Q: What does r2SCAN+D3(BJ) give for Zr₂SnPtS₈ (P3m1)?
A: The formation energy from the elements is -1.21 eV atom⁻¹.

Task: estimate the r2SCAN result for Mg₄Au₂In (R3̄m).
Answer: formation energy from the elements -0.42 eV atom⁻¹

Q: What does revTPSS give for TlAlS₂ (I4̄m2)?
A: The formation energy from the elements is -0.84 eV atom⁻¹.

Q: What does HSE06 give for wolframite-type InVO4 (P2/c) (remark: doubtful: it includes the strain energy of another functional's geometry)?
A: The formation energy from the elements is -2.07 eV atom⁻¹.